Simulation summary

Formula & Symmetry & Method & Result \\
\hline
FrKH$_{2}$ & R$\bar{3}$m & HSE06 & calculated smallest valence-to-conduction band separation at the same k-point 3.06 eV; bandgap calculated with spin–orbit coupling (SOC) 3.02 eV; calculated minimum vertical band gap in the presence of SOC 3.02 eV \\
LaCmO2Br2 & P4mm & HSE06 & calculated smallest valence-to-conduction band separation at the same k-point 5.32 eV; bandgap calculated with spin–orbit coupling (SOC) 4.76 eV \\